* Ba3Ga2Se6 (C2/c): r2SCAN+rVV10 occupied Se 4p band center relative to the valence band maximum -1.70 eV
* CsNa2BSe3 (Pmmn): r2SCAN+rVV10 magnitude of the Na quadrupole coupling constant 1.66 MHz, Na NQR frequency ν_NQR (highest line) 0.829 MHz, electric field gradient V_zz at B 2.21 ×10²¹ V/m², η of the EFG at B 0.06, magnitude of the B quadrupole coupling constant 2.17 MHz, B NQR frequency ν_NQR (highest line) 1.09 MHz